DFT results

r²SCAN run on monoclinic Na2GeS3 [P21/c] finished: total (electronic + ionic) dielectric constant = 8.2
r²SCAN run on orthorhombic Li3AlSiO5 [Pna21] finished: total (electronic + ionic) dielectric constant = 5.9
r²SCAN run on orthorhombic Al2GeO4 [Ama2] finished: total (electronic + ionic) dielectric constant = 7.5
r2SCAN and HSE06 run on Na2AgF4 [P21/c] finished: total (electronic + ionic) dielectric constant = 5.4
r2SCAN+U and HSE06 run on Cd2Mn3O8 [C2/m] finished: total (electronic + ionic) dielectric constant = 13.2
r²SCAN run on BeSiP2 [I-42d] finished: total (electronic + ionic) dielectric constant = 9.8
r²SCAN run on tetragonal zinc nitride fluoride (Zn2NF) [I-42d] finished: total (electronic + ionic) dielectric constant = 15.5
r2SCAN+U and HSE06 run on monoclinic MgNiP4O12 [C2/c] finished: total (electronic + ionic) dielectric constant = 5.4
r2SCAN and r2SCAN+rVV10 run on triclinic ScSe2 [P-1] finished: total (electronic + ionic) dielectric constant = 15.6
r2SCAN and HSE06 run on tetragonal Cu2MnTiS4 [I-42m] finished: total (electronic + ionic) dielectric constant = 10.7
r2SCAN and r2SCAN+rVV10 run on BaSr2Te3 [Immm] finished: total (electronic + ionic) dielectric constant = 10.7
r2SCAN and r2SCAN+rVV10 run on monoclinic Ga2AlTe3 [C2/m] finished: total (electronic + ionic) dielectric constant = 10.0
r2SCAN and r2SCAN+rVV10 run on monoclinic lithium fluorosulfonate (LiSO3F) [C2/m] finished: total (electronic + ionic) dielectric constant = 4.0
r2SCAN and r2SCAN+rVV10 run on monoclinic Ba2GeSe4 [P21/m] finished: total (electronic + ionic) dielectric constant = 15.4
r2SCAN and r2SCAN+rVV10 run on orthorhombic GeOF2 [Pnna] finished: total (electronic + ionic) dielectric constant = 4.1
r2SCAN+U and HSE06 run on monoclinic MgMnGe2O6 [C2/c] finished: total (electronic + ionic) dielectric constant = 8.9